{"formula": "orthorhombic Mg₁₄NbGa", "sg": "Amm2, #38", "xc": "r²SCAN", "closest Mg–Nb contact distance [Å]": 3.03, "closest Mg–Ga contact distance [Å]": 3.04, "shortest Mg–Mg bond length [Å]": 3.05}
{"formula": "monoclinic Rh₃Pd₂B₂", "sg": "C2/m, #12", "xc": "r²SCAN", "closest Rh–B contact distance [Å]": 2.07, "closest Pd–B contact distance [Å]": 2.18}
{"formula": "monoclinic Cs₂GaNpBr₆", "sg": "C2/m, #12", "xc": "r2SCAN+U", "closest Np–Br contact distance [Å]": 2.90, "closest Ga–Br contact distance [Å]": 3.06, "closest Cs–Br contact distance [Å]": 3.66}
{"formula": "hexagonal Zr₆CuP₂", "sg": "P6̄2m, #189", "xc": "r²SCAN", "closest Zr–Cu contact distance [Å]": 2.62, "closest Zr–P contact distance [Å]": 2.77}
{"formula": "cubic CsPa₂O₆", "sg": "Fd3̄m, #227", "xc": "r²SCAN", "closest Pa–O contact distance [Å]": 2.15, "closest Cs–O contact distance [Å]": 3.53}
{"formula": "monoclinic CoCl₂·4H₂O", "sg": "P2₁/c, #14", "xc": "r2SCAN+U+rVV10", "closest O–H contact distance [Å]": 0.97, "closest Co–O contact distance [Å]": 2.07, "closest H–Cl contact distance [Å]": 2.13}
{"formula": "RbNpSn2Br8", "sg": "P2/m", "xc": "r2SCAN+rVV10", "closest Np–Br contact distance [Å]": 2.89, "closest Sn–Br contact distance [Å]": 2.89, "closest Rb–Br contact distance [Å]": 3.28}
{"formula": "matlockite-type BaClF", "sg": "P4/nmm, #129", "xc": "r²SCAN", "closest Ba–F contact distance [Å]": 2.65, "closest Ba–Cl contact distance [Å]": 3.23}
{"formula": "tetragonal Hf₅Fe₄Pd", "sg": "P4/mmm, #123", "xc": "r²SCAN", "closest Hf–Fe contact distance [Å]": 2.68, "closest Hf–Pd contact distance [Å]": 2.87}
{"formula": "monoclinic Sr₆La₃Cu₃Ti₃O₂₀", "sg": "Cm, #8", "xc": "r²SCAN", "closest Cu–O contact distance [Å]": 1.87, "closest Ti–O contact distance [Å]": 1.87, "closest La–O contact distance [Å]": 2.26, "closest Sr–O contact distance [Å]": 2.42}
{"formula": "tetragonal Cs₂CaMgSb₂", "sg": "P4̄m2, #115", "xc": "r2SCAN+rVV10", "closest Ca–Sb contact distance [Å]": 3.06, "closest Mg–Sb contact distance [Å]": 3.06, "closest Cs–Sb contact distance [Å]": 3.96}
{"formula": "tetragonal BaGeF₄", "sg": "P4/nmm, #129", "xc": "r2SCAN+rVV10", "closest Ge–F contact distance [Å]": 1.87, "closest Ba–F contact distance [Å]": 2.61}
{"formula": "monoclinic Cu₂Al₆O₅(BO₃)₄", "sg": "Cm, #8", "xc": "r2SCAN+U", "closest B–O contact distance [Å]": 1.36, "closest Al–O contact distance [Å]": 1.79, "closest Cu–O contact distance [Å]": 1.86}
{"formula": "YMn2B6", "sg": "Immm", "xc": "r²SCAN", "shortest B–B bond length [Å]": 1.73, "closest Mn–B contact distance [Å]": 2.09, "closest Y–B contact distance [Å]": 2.77}
{"formula": "orthorhombic Tm₉Fe₁₀Ge₁₀", "sg": "Immm, #71", "xc": "r²SCAN", "shortest Fe–Fe bond length [Å]": 2.47, "closest Fe–Ge contact distance [Å]": 2.49, "shortest Ge–Ge bond length [Å]": 2.69, "closest Tm–Ge contact distance [Å]": 2.78, "closest Tm–Fe contact distance [Å]": 3.00}
{"formula": "BaSnSeS", "sg": "P63mc", "xc": "r2SCAN+rVV10", "closest Sn–S contact distance [Å]": 2.47, "closest Sn–Se contact distance [Å]": 2.95, "closest Ba–S contact distance [Å]": 3.04}
{"formula": "cubic U₃Pd₃Sb₄", "sg": "I4̄3d, #220", "xc": "r²SCAN", "closest Pd–Sb contact distance [Å]": 2.74, "closest U–Pd contact distance [Å]": 3.00}
{"formula": "monoclinic C₁₈H₁₄Cl₂CoN₄", "sg": "Pc, #7", "xc": "r2SCAN+rVV10", "closest C–H contact distance [Å]": 1.08, "closest C–N contact distance [Å]": 1.34, "shortest C–C bond length [Å]": 1.38, "closest Co–N contact distance [Å]": 1.99, "closest Co–Cl contact distance [Å]": 2.23}
{"formula": "cubic YMgRh₄", "sg": "F4̄3m, #216", "xc": "r²SCAN", "shortest Rh–Rh bond length [Å]": 2.60, "closest Mg–Rh contact distance [Å]": 3.06, "closest Y–Rh contact distance [Å]": 3.06}
{"formula": "monoclinic Rb₆AuBr₃Cl₂", "sg": "C2/m, #12", "xc": "r2SCAN+rVV10", "closest Rb–Cl contact distance [Å]": 3.30, "closest Rb–Br contact distance [Å]": 3.36, "closest Rb–Au contact distance [Å]": 3.39}
{"formula": "orthorhombic Fe₅Ga", "sg": "Cmmm, #65", "xc": "r²SCAN", "shortest Fe–Fe bond length [Å]": 2.48, "closest Fe–Ga contact distance [Å]": 2.51}
{"formula": "hexagonal HfPdGa", "sg": "P6̄2m, #189", "xc": "r²SCAN", "closest Pd–Ga contact distance [Å]": 2.58, "closest Hf–Pd contact distance [Å]": 2.80}
{"formula": "trigonal SrScPt₂Ga₂", "sg": "P3̄m1, #164", "xc": "r²SCAN", "closest Pt–Ga contact distance [Å]": 2.54, "closest Sc–Pt contact distance [Å]": 2.89, "closest Sr–Ga contact distance [Å]": 3.40}
{"formula": "monoclinic Na₃BiCr₂S₆", "sg": "C2/m, #12", "xc": "r²SCAN", "closest Cr–S contact distance [Å]": 2.47, "closest Na–S contact distance [Å]": 2.72, "closest Bi–S contact distance [Å]": 2.76}